Calculated properties

Calculations on Cu [Fm-3m, No. 225] (shear plane (111), shear direction [11-2], constant isotropic confining pressure 8 GPa, all other stresses relaxed, stress and strain zeroed after pressurization) with RPBE yield a true shear stress τ at γ = 1.4% of 0.49 GPa, a true shear stress τ at γ = 3.5% of 1.11 GPa, a true shear stress τ at γ = 7% of 1.85 GPa, a true shear stress τ at γ = 10.5% of 2.24 GPa, a true shear stress τ at γ = 12.2% of 2.30 GPa and a true shear stress τ at γ = 14% of 2.31 GPa.
With GGA-PBEsol, we obtain for In1 P1 [F-43m, No. 216] (shear plane (111), shear direction [11-2], constant isotropic confining pressure 8 GPa, all other stresses relaxed, stress and strain zeroed after pressurization) a true shear stress τ at γ = 21% of 2.55 GPa, a true shear stress τ at γ = 24.5% of 2.57 GPa, a true shear stress τ at γ = 26.2% of 2.56 GPa and a true shear stress τ at γ = 28% of 2.48 GPa.
Calculations on Rh [Fm-3m, No. 225] (shear plane (111), shear direction [11-2], constant isotropic confining pressure 8 GPa, all other stresses relaxed, stress and strain zeroed after pressurization) with GGA-PBEsol yield a true shear stress τ at γ = 1.4% of 2.27 GPa, a true shear stress τ at γ = 3.5% of 5.49 GPa, a true shear stress τ at γ = 7% of 10.1 GPa, a true shear stress τ at γ = 10.5% of 13.4 GPa, a true shear stress τ at γ = 12.2% of 14.4 GPa and a true shear stress τ at γ = 14% of 14.9 GPa.
With GGA-PBEsol, we obtain for La2O3 [P-3m1] (A-type structure, in shear on (0001) along [-12-10], other stresses relaxed) (remark: the indices depend on the axes' setting, which may be turned 180° about c from the usual one) a true shear stress τ at γ = 1.4% of 0.63 GPa, a true shear stress τ at γ = 3.5% of 1.51 GPa, a true shear stress τ at γ = 7% of 2.90 GPa, a true shear stress τ at γ = 10.5% of 4.07 GPa, a true shear stress τ at γ = 14% of 4.74 GPa and a true shear stress τ at γ = 17.5% of 5.00 GPa.
Calculations on As1 Ga1 [F-43m, No. 216] (constant hydrostatic P = −2 GPa, (111)[11-2] shear, other σ$_{ij}$ relaxed, stress and strain referenced to the state under P alone) with r²SCAN yield a true shear stress τ at γ = 21% of 5.48 GPa, a true shear stress τ at γ = 24.5% of 5.94 GPa, a true shear stress τ at γ = 28% of 6.28 GPa, a true shear stress τ at γ = 31.5% of 6.47 GPa, a true shear stress τ at γ = 35% of 6.53 GPa and a true shear stress τ at γ = 38.5% of 6.56 GPa.
Calculations on TiN [Fm-3m] (under a constant hydrostatic tension of 2 GPa, in shear on (110) along [1-10], other stresses relaxed, stress and strain counted from the hydrostatic state) with RPBE yield a true shear stress τ at γ = 1.4% of 2.88 GPa, a true shear stress τ at γ = 3.5% of 7.01 GPa, a true shear stress τ at γ = 7% of 13.4 GPa and a true shear stress τ at γ = 10.5% of 19.0 GPa.
With optB88-vdW, we obtain for C [P6$_3$/mmc, No. 194] (graphite-like structure, under pure shear stress on (0001) along [1-100]) (remark: so low a stress is rough, and there may be a later peak) a true shear stress τ at γ = 7.4% of 0.17 GPa, a true shear stress τ at γ = 7.9% of 0.17 GPa, a true shear stress τ at γ = 8.8% of 0.14 GPa and a true shear stress τ at γ = 10.5% of 0.02 GPa.
With GGA-PBEsol, we obtain for Ta [Im-3m, No. 229] ((110)[001] shear loading, all other σ$_{ij}$ = 0) (remark: past the first instability in r2SCAN) a true shear stress τ at γ = 35.9% of 17.3 GPa, a true shear stress τ at γ = 36.8% of 16.2 GPa and a true shear stress τ at γ = 38.5% of 15.6 GPa.
Calculations on Ca1 F2 [Fm-3m, No. 225] (CaF2-type, under pure shear stress on (111) along [11-2]) with RPBE (remark: past the first instability in r2SCAN) yield a true shear stress τ at γ = 17.5% of 4.66 GPa, a true shear stress τ at γ = 19.2% of 4.56 GPa and a true shear stress τ at γ = 21% of 4.23 GPa.
Calculations on W [Im-3m] (in shear on (123) along [11-1], other stresses relaxed) with r²SCAN yield a true shear stress τ at γ = 1.4% of 2.44 GPa, a true shear stress τ at γ = 3.5% of 5.95 GPa, a true shear stress τ at γ = 7% of 11.3 GPa, a true shear stress τ at γ = 10.5% of 15.6 GPa, a true shear stress τ at γ = 14% of 18.4 GPa and a true shear stress τ at γ = 17.5% of 20.2 GPa.
With GGA-PBEsol, we obtain for N1 Ta1 [P-6m2, No. 187] (WC-type, (0001)[2-1-10] shear, other stress components relaxed) a true shear stress τ at γ = 1.4% of 3.56 GPa, a true shear stress τ at γ = 3.5% of 8.84 GPa, a true shear stress τ at γ = 7% of 17.2 GPa, a true shear stress τ at γ = 10.5% of 24.7 GPa and a true shear stress τ at γ = 14% of 31.0 GPa.
With GGA-PBEsol, we obtain for Mo [Im-3m, No. 229] ((110)[1-11] shear loading, all other σ$_{ij}$ = 0) a true shear stress τ at γ = 19.1% of 16.6 GPa, a true shear stress τ at γ = 21% of 16.4 GPa and a true shear stress τ at γ = 24.5% of 15.0 GPa.
With r²SCAN, we obtain for Ni1 Si1 [Pnma, No. 62] (MnP-type, b < a < c, (010)[001] shear, all other stress components relaxed) (remark: not well converged with the k-mesh, so an early peak may not be real) a true shear stress τ at γ = 1.4% of 1.68 GPa, a true shear stress τ at γ = 3.5% of 4.17 GPa, a true shear stress τ at γ = 7% of 7.96 GPa, a true shear stress τ at γ = 8.8% of 9.17 GPa, a true shear stress τ at γ = 10.5% of 9.79 GPa and a true shear stress τ at γ = 11.2% of 9.80 GPa.
Calculations on an ordered alloy with In substituting for 1 of 6 Ga atoms in Ga1 N1 [P6$_3$mc, No. 186] (B4 parent lattice, cell formula Ga$_5$InN$_6$, cell symmetry P31m, total charge 0, shear plane (10-10), shear direction [-12-10], all other stresses zero) with GGA-PBEsol yield a true shear stress τ at γ = 1.4% of 1.32 GPa, a true shear stress τ at γ = 3.5% of 3.31 GPa, a true shear stress τ at γ = 7% of 6.47 GPa, a true shear stress τ at γ = 10.5% of 9.38 GPa, a true shear stress τ at γ = 14% of 11.9 GPa and a true shear stress τ at γ = 17.5% of 14.0 GPa.
Calculations on an ordered alloy with Ca substituting for 1 of 8 Al atoms in Al1 N1 [P6$_3$mc, No. 186] (wurtzite structure, neutral Al7CaN8 cell of symmetry Cm, in shear on (10-10) along [-12-10], other stresses relaxed) with GGA-PBEsol (remark: the cell distorts with no load, and only one orientation of that was followed) yield a true shear stress τ at γ = 1.4% of 1.18 GPa, a true shear stress τ at γ = 3.5% of 2.90 GPa, a true shear stress τ at γ = 7% of 5.48 GPa, a true shear stress τ at γ = 10.5% of 7.52 GPa and a true shear stress τ at γ = 14% of 8.84 GPa.
With GGA-PBEsol, we obtain for Si [Fd-3m, No. 227] ((001)[100] shear loading, all other σ$_{ij}$ = 0) (remark: past the first instability in r2SCAN) a true shear stress τ at γ = 24.5% of 10.9 GPa and a true shear stress τ at γ = 28% of 9.57 GPa.